PBEsol predicts that a film with its surfaces parallel to the (110) planes of RuAl (approximately 11 Å thick, with Si on the outermost Al sites) has a density of states within about 0.2 eV of the Fermi level of 0.762 states/eV per atom.

PBEsol gives the (110) face of L10 PtFe (film thickness 5.7 Å) a density of states within about 0.2 eV of the Fermi level of 1.021 states/eV per atom, a spin polarisation near the Fermi level of -48.57 % and a largest spin moment on one atom of 3.075 μB.

r²SCAN predicts that the (010) surface of alpha-ZrSi (Pnma) (5.7 Å film) has a density of states within about 0.2 eV of the Fermi level of 0.356 states/eV per atom.

PBEsol gives the (010) face of CoNiCuAl₃ (#38) (film thickness 4.1 Å) a density of states within about 0.2 eV of the Fermi level of 0.578 states/eV per atom.

r²SCAN gives the (010) surface of rammelsbergite (NiAs2) (Pnnm) (14.4 Å film) a density of states within about 0.2 eV of the Fermi level of 0.394 states/eV per atom.

PBE predicts that the (110) surface of Ni3Sn4 (C2/m) (7.8 Å film) has a density of states within about 0.2 eV of the Fermi level of 0.675 states/eV per atom.

PBEsol gives a film with its surfaces parallel to the (111) planes of Nb (thickness: approx. 10 Å) a density of states within about 0.2 eV of the Fermi level of 1.296 states/eV per atom.

LDA gives the (001) face of B20 NiSi (#198) (film thickness 8.9 Å) a density of states within about 0.2 eV of the Fermi level of 0.308 states/eV per atom.